Calculated properties

Calculations on O/P site exchange in AlPO$_{4}$ [I$\bar{4}$, #82] (charge: 0) with r²SCAN (remark: ends as another defect, in which an exchanged atom lies far from the site that it was given) yield a defect formation energy E$_{form}$ of a closely spaced antisite pair of 13.05 eV.

Calculations on As on Te's site next to a vacancy of Cd in zinc-blende CdTe [F-43m] with HSE (remark: the host may rearrange around As_Te–v_Cd(0); the host may rearrange around As_Te–v_Cd(-1); As_Te–v_Cd can rearrange into a lower defect) yield a metastable (0/-) defect level above the top of the valence band of 0.56 eV and a metastable (0/-) defect level below the bottom of the conduction band of 0.95 eV.

With r²SCAN, we obtain for Cr$_{2}$Pd$_{6}$Cu [Fmmm, #69] a nearest-neighbour bond length d(Cr–Pd) of 2.63 Å and a nearest-neighbour bond length d(Pd–Cu) of 2.65 Å.

Calculations on a (111)-oriented surface of MnCoSb [Fm$\bar{3}$m, #225] (terminated by 4 Mn over Co) with r²SCAN yield a work function of 3.68 eV.